Computed values

monoclinic Cu1 Te4 V2 (#6) by r2SCAN -> bulk modulus 51 GPa
trigonal As2 Au2 Ca1 Sr1 (#164) by r2SCAN -> bulk modulus 66 GPa
monoclinic F5 Y1 Zn1 (#15) by r2SCAN -> bulk modulus 97 GPa
tetragonal Ba5 Ga1 (#123) by r2SCAN -> bulk modulus 12 GPa